Simulation summary

The (0001) surface of Ta2NbMn3 (P-3m1) (no spin) was studied in r2SCAN, where its surface formation energy equals 3.50 J m⁻².
Within diffusion Monte Carlo on cohesion (with LDA's fixed nodes), ZrP2S6 (#12) is found to have an E_coh (DMC) of 4.00 eV/atom.
Within r²SCAN+rVV10, the hafnium telluride Hf3Te5 (#2) is found to have a net spin moment of 0.00 Bohr magnetons per atom.
the lanthanum scandium niobium sulfide LaSc2NbS6 (#14) was studied in r²SCAN+rVV10, where its atomic volume equals 21.2 Å^3/atom.